Task: estimate the HSE06 on r2SCAN geometries result for an O atom (bonded to 2 In and 2 Ga; 2.98 Å from the defect) at interstitial H (charge +1; as a hydroxyl; nearest metals Ga at 2.4 Å, Ga at 2.5 Å, In at 2.7 Å, Ga at 2.8 Å and In at 3.5 Å) in InGaZnO₄ (amorphous, low density, 5.53 g/cm³) (remark: such values missed their lab check; a learned potential made the glass).
Answer: nuclear quadrupole coupling constant C_Q of ¹⁷O -3.09 MHz